Calculated properties

Calculations on rhombohedral La2NiRu3 (R-3m) with DFT-r2SCAN yield a nearest-neighbour Ru–Ru distance of 2.65 angstrom, a distance between the nearest nickel and ruthenium atoms of 2.72 angstrom and a distance between the nearest lanthanum and ruthenium atoms of 3.12 angstrom.
Calculations on cubic Er3Ni6Al2 (Im-3m) with DFT-r2SCAN yield a K0 of 115 GPa.